Simulation summary

## β-Ga2O3 in C2/m, Ti_{Ga}-H_{i} complex, charge +1, spin 1/2, on the Ga site with 6 O at a mean 2.00 Å, about C1 symmetry, nucleus: Ga with 4 O at 1.83 to 1.88 Å, 3.46 Å from the atom with the most spin
r2SCAN on HSE06 geometries results
remark: rough, as it's sensitive to the k-mesh; the isotropic part lacks core polarization; in a test radical the isotropic part was over 25% off the all-electron value
⁶⁹Ga isotropic hyperfine coupling: 22.1 MHz
anisotropic part (A∥ − a_iso)/2 of the ⁶⁹Ga hyperfine interaction: 0.71 MHz

## GaN, As_{N}-P_{N} complex, charge +1, spin 1/2, about C1 symmetry, nucleus: Ga with 3 N at 1.92 to 1.93 Å and 1 P at 2.28 Å, 5.04 Å from the atom with the most spin
DD-PBE0 on HSE06 geometries results
remark: the isotropic part lacks core polarization
⁶⁹Ga isotropic hyperfine coupling: 81.1 MHz
anisotropic part (A∥ − a_iso)/2 of the ⁶⁹Ga hyperfine interaction: 22.1 MHz